Computed values

With PBEsol, we obtain for VCrC2 [P4/mmm] a magnetic moment per atom of 0.00 μ_B/atom.
With HSE06, we obtain for MgAl2GeN4 [Pmn21] a magnetic moment per atom of 0.00 μ_B/atom.
With r²SCAN, we obtain for SrCuP [P63/mmc] a magnetic moment per atom of 0.00 μ_B/atom.
Calculations on Zr6Pd7Al16 [Fm-3m] with PBEsol yield a magnetic moment per atom of 0.00 μ_B/atom.
With r²SCAN, we obtain for Nd5Rh8Sn15 [Pm] (remark: 4f moments left out) a magnetic moment per atom of 0.00 μ_B/atom.
Calculations on Ag3Ge5P6 [I-43m] with r²SCAN yield a magnetic moment per atom of 0.00 μ_B/atom.
Calculations on Mg2NF [I41/amd] with r²SCAN yield a magnetic moment per atom of 0.00 μ_B/atom.
With r2SCAN+rVV10, we obtain for Ba7Bi3O2 [I4/mmm] a magnetic moment per atom of 0.00 μ_B/atom.
With r2SCAN+rVV10, we obtain for orpiment (arsenious sulfide) [P21/c] a magnetic moment per atom of 0.00 μ_B/atom.
Calculations on Hf3ZrO8 [P-4m2] with r²SCAN yield a magnetic moment per atom of 0.00 μ_B/atom.
With r2SCAN+U, we obtain for HgCo15(CO3)16 [R-3] a magnetic moment per atom of 0.04 μ_B/atom.
Calculations on Sr8Pd23MoO32 [I-4m2] with r²SCAN yield a magnetic moment per atom of 0.03 μ_B/atom.